{"compound": "the gas-phase reaction Cr(CO)5(OH2) → Cr(CO)5 + H2O", "method": "PBE0-D3(BJ)", "remark": "a structure keeps a stray imaginary mode", "Cr-O internuclear distance to the outgoing ligand in the undissociated reactant [Å]": 2.221, "overall Wiberg-Mayer bond order between the leaving ligand and the rest of the complex": 0.19, "relaxed force constant of the bond that breaks [N/m]": 73, "net Bader charge on the leaving group in the reactant [e]": 0.06, "non-ZPE-corrected dissociation energy to fragments in their unrelaxed geometries [kJ/mol]": 81}